Simulation summary

AlRh (#187) was studied in r²SCAN+rVV10, where its calculated Eg equals 0.00 eV.